compound; symmetry; case; theory; unit-cell parameter a [Å]; unit-cell parameter c [Å]; avg. dopant–NN distance (14 neighbors) [Å]; ΔV/V (per-atom volumes) [%]
Nb8V; I4/mmm; W_Nb defect (14-fold site), with 12.5% tungsten; r2SCAN; 9.779; 3.245; 2.974; -1.601